Calculated properties

According to LAK on r²SCAN geometries, an O atom (bonded to 2 In and 1 Zn; 3.39 Å from the defect) at an O vacancy holding one H (charge +1; as H on metal; the missing O was bonded to 1 Ga and 3 Zn; nearest metals Ga at 1.9 Å, Zn at 2.1 Å, Zn at 2.7 Å, Zn at 3.3 Å and Zn at 3.4 Å) in underdense amorphous InGaZnO₄ of density 5.53 g/cm³ (remark: such values missed their lab check; a learned potential made the glass) has a ¹⁷O QCC (C_Q) of 4.09 MHz.